First-principles data

Crystal & Case & Theory & Remark & Result \\
\hline
amorphous ternary oxide containing indium and gallium in a mole ratio of 3 to 1 & In atom (bonded to 5 O; 3.56 Å from the defect) at an O vacancy (charge +2; the missing O was bonded to 3 In and 1 Ga; nearest metals In at 2.4 Å, In at 2.4 Å, In at 2.7 Å, Ga at 3.0 Å and Ga at 3.5 Å) & LAK on r2SCAN geometries & such values missed their lab check, which had only other elements; a learned potential made the glass; includes a lasting rearrangement of the glass & ¹¹⁵In NMR quadrupolar coupling parameter C_Q -313 MHz \\
a-InGaZnO (In:Ga:Zn = 1:1:2) & In atom (bonded to 6 O at 2.13 to 2.28 Å), quenched, defect-free, sample ID 6 & r²SCAN & such values missed their lab check, which had only other elements; a learned potential made the glass & ¹¹⁵In NMR quadrupolar coupling parameter C_Q -215 MHz; electric-field-gradient (EFG) asymmetry η 0.55 \\
InGaZnO$_4$ (amorphous, quench rate = 3 K/ps) & In atom (bonded to 6 O and 1 H; to 7 O without the defect; 2.03 Å from the defect) at an O vacancy holding two H (charge 0; as two H on metals; the missing O was bonded to 3 In and 1 Zn; nearest metals Zn at 1.9 Å, In at 2.2 Å, In at 2.2 Å, In at 2.3 Å and Ga at 3.1 Å) & LAK on r2SCAN geometries & such values missed their lab check, which had only other elements; a learned potential made the glass & ¹¹⁵In NMR quadrupolar coupling parameter C_Q 67 MHz \\
amorphous In-Ga-Zn oxide (In:Ga:Zn = 3:1:2) & In atom (bonded to 5 O; 3.65 Å from the defect) at interstitial H (charge -1; as a hydroxyl; nearest metals Ga at 2.4 Å, In at 2.6 Å, In at 2.7 Å, Zn at 3.3 Å and In at 3.6 Å) & r²SCAN & such values missed their lab check, which had only other elements; a learned potential made the glass; it may ionize in a larger cell; metals trap two of the electrons, and in HSE06 such forms are almost never as stable as charge +1 & ¹¹⁵In NMR quadrupolar coupling parameter C_Q 180 MHz; electric-field-gradient (EFG) asymmetry η 0.34 \\
amorphous In-Ga-Zn oxide (In:Ga:Zn = 2:1:1) & In atom (bonded to 6 O; 3.24 Å from the defect) at an O vacancy holding two H (charge 0; as two H on metals; the missing O was bonded to 1 In, 1 Ga and 1 Zn; nearest metals Zn at 1.5 Å, Ga at 2.0 Å, In at 2.2 Å, Ga at 2.8 Å and Zn at 3.7 Å) & HSE06 on r2SCAN geometries & such values missed their lab check, which had only other elements; a learned potential made the glass & ¹¹⁵In NMR quadrupolar coupling parameter C_Q 204 MHz \\
a-InGaZnO (In:Ga:Zn = 2:2:1) & In atom (bonded to 6 O at 2.06 to 2.60 Å), quenched, defect-free, sample ID 7 & r²SCAN & such values missed their lab check, which had only other elements; a learned potential made the glass & ¹¹⁵In NMR quadrupolar coupling parameter C_Q 236 MHz; electric-field-gradient (EFG) asymmetry η 0.55 \\
amorphous ternary oxide containing indium and zinc in a mole ratio of 1 to 3 & In atom (bonded to 5 O; 2.78 Å from the defect) at an O vacancy holding two H (charge 0; as two H on metals; the missing O was bonded to 3 In and 1 Zn; nearest metals In at 2.1 Å, Zn at 2.1 Å, In at 2.2 Å, In at 2.6 Å and Zn at 2.9 Å) & r²SCAN & such values missed their lab check, which had only other elements; a learned potential made the glass & ¹¹⁵In NMR quadrupolar coupling parameter C_Q 205 MHz; electric-field-gradient (EFG) asymmetry η 0.89 \\
amorphous ternary oxide containing indium and zinc in a mole ratio of 1 to 1 & In atom (bonded to 5 O and 1 H; to 6 O without the defect; 2.33 Å from the defect) at an O vacancy holding two H (charge +2; as one H on metal and a hydroxyl; the missing O was bonded to 4 In; nearest metals In at 1.9 Å, In at 2.2 Å, In at 2.3 Å, In at 2.3 Å and Zn at 3.5 Å) & LAK on r2SCAN geometries & such values missed their lab check, which had only other elements; a learned potential made the glass; the sign means little, as η is near 1 & ¹¹⁵In NMR quadrupolar coupling parameter C_Q 132 MHz \\